Calculated properties

## clean molybdenum (110) surface, MoCl5 adsorbed on a full inhibitor layer of benzaldehyde (bound by benzaldehyde → C7H5O* + ½ H2; 2.0 per nm²), lateral cell area: 1.54 nm²
transition-state theory on r²SCAN+rVV10 results
remark: not checked against measurements; with estimated vibrations
Arrhenius desorption activation energy of the intact molecule at 400 °C: 2.87 eV
log₁₀ of the Arrhenius prefactor for desorption of the intact molecule, in s⁻¹, at 400 °C: 18.1
log10 of the molecular desorption rate constant in s⁻¹ at 250 °C: -9.7
log10 of the molecular desorption rate constant in s⁻¹ at 400 °C: -3.4
log10 of the molecular desorption rate constant in s⁻¹ at 550 °C: 0.4